At the DFT-r2SCAN level, trigonal Mg₂Rh₃Ga [P-3m1] shows a N_4d(EF) of Rh in states/(eV·Rh atom) of 0.46, a N_4s(EF) of Ga in states/(eV·Ga atom) of 0.041 and a N_4p(EF) of Ga in states/(eV·Ga atom) of 0.28.
At the DFT-r2SCAN level, orthorhombic SrPt₅As₂ [Immm] shows a N_4d(EF) of Sr in states/(eV·Sr atom) of 0.26, a N_5d(EF) of Pt in states/(eV·Pt atom) of 0.66, a N_4s(EF) of As in states/(eV·As atom) of 0.051 and a N_4p(EF) of As in states/(eV·As atom) of 0.55.
According to DFT-r2SCAN, triclinic RbHg₂F₈ [P-1] has a N_5d(EF) of Hg in states/(eV·Hg atom) of 0.63 and a N_2p(EF) of F in states/(eV·F atom) of 0.33.
According to DFT-r2SCAN, triclinic CuAl₂Se₃S [P1] has a N_3d(EF) of Cu in states/(eV·Cu atom) of 0.62, a N_3p(EF) of Al in states/(eV·Al atom) of 0.023, a N_4p(EF) of Se in states/(eV·Se atom) of 0.37 and a N_3p(EF) of S in states/(eV·S atom) of 0.22.
At the r2SCAN+rVV10 level, Sc5Cl8 [C2/m] shows a N_3d(EF) of Sc in states/(eV·Sc atom) of 0.53 and a N_3p(EF) of Cl in states/(eV·Cl atom) of 0.014.
At the r2SCAN+rVV10 level, Ca10Bi4O3 [I4/mmm] shows a N_3d(EF) of Ca in states/(eV·Ca atom) of 0.53, a N_6s(EF) of Bi in states/(eV·Bi atom) of 0.021, a N_6p(EF) of Bi in states/(eV·Bi atom) of 0.039 and a N_2p(EF) of O in states/(eV·O atom) of 0.019.
At the DFT-r2SCAN level, orthorhombic La₂ScRhPd₂Sn₃ [Amm2] shows a N_5d(EF) of La in states/(eV·La atom) of 0.54, a N_4f(EF) of La in states/(eV·La atom) of 0.057, a N_3d(EF) of Sc in states/(eV·Sc atom) of 0.60, a N_4d(EF) of Rh in states/(eV·Rh atom) of 0.27, a N_4d(EF) of Pd in states/(eV·Pd atom) of 0.11 and a N_5s(EF) of Sn in states/(eV·Sn atom) of 0.016.
According to DFT-r2SCAN, tetragonal Rh₂Pt₆Zn [P4₂/mnm] has a N_4d(EF) of Rh in states/(eV·Rh atom) of 1.68, a N_5d(EF) of Pt in states/(eV·Pt atom) of 0.86 and a N_3d(EF) of Zn in states/(eV·Zn atom) of 0.016.
According to DFT-r2SCAN, orthorhombic VFeSi₂ [Immm] has a N_3d(EF) of V in states/(eV·V atom) of 0.87, a N_3d(EF) of Fe in states/(eV·Fe atom) of 0.64 and a N_3p(EF) of Si in states/(eV·Si atom) of 0.089.
According to DFT-r2SCAN, tetragonal La₂PdCuAs₂O₂ [P-4m2] has a N_2p(EF) of O in states/(eV·O atom) of 0.046.
At the DFT-r2SCAN level, tetragonal LaPtCuIn₂ [P4/nmm] shows a N_5d(EF) of La in states/(eV·La atom) of 1.18, a N_4f(EF) of La in states/(eV·La atom) of 0.12, a N_5d(EF) of Pt in states/(eV·Pt atom) of 0.33, a N_3d(EF) of Cu in states/(eV·Cu atom) of 0.13, a N_5s(EF) of In in states/(eV·In atom) of 0.062 and a N_5p(EF) of In in states/(eV·In atom) of 0.72.
According to DFT-r2SCAN, orthorhombic CaSn₅ [Cmmm] has a N_3d(EF) of Ca in states/(eV·Ca atom) of 0.35, a N_5s(EF) of Sn in states/(eV·Sn atom) of 0.059 and a N_5p(EF) of Sn in states/(eV·Sn atom) of 0.41.
According to DFT-r2SCAN, orthorhombic CuPSe [Pnma] has a N_3d(EF) of Cu in states/(eV·Cu atom) of 0.092, a N_3p(EF) of P in states/(eV·P atom) of 0.21 and a N_4p(EF) of Se in states/(eV·Se atom) of 0.15.
According to DFT-r2SCAN, orthorhombic La₂AgAu [Pmn2₁] has a N_5d(EF) of La in states/(eV·La atom) of 0.85, a N_4f(EF) of La in states/(eV·La atom) of 0.10, a N_4d(EF) of Ag in states/(eV·Ag atom) of 0.033 and a N_5d(EF) of Au in states/(eV·Au atom) of 0.047.
According to r2SCAN+rVV10, orthorhombic Bi₃Te [Pmmn] has a N_6s(EF) of Bi in states/(eV·Bi atom) of 0.043, a N_6p(EF) of Bi in states/(eV·Bi atom) of 0.73, a N_5s(EF) of Te in states/(eV·Te atom) of 0.079 and a N_5p(EF) of Te in states/(eV·Te atom) of 0.24.
At the DFT-r2SCAN level, Pd6TeSe [Amm2] shows a N_4d(EF) of Pd in states/(eV·Pd atom) of 0.37, a N_5s(EF) of Te in states/(eV·Te atom) of 0.067, a N_5p(EF) of Te in states/(eV·Te atom) of 0.42 and a N_4p(EF) of Se in states/(eV·Se atom) of 0.53.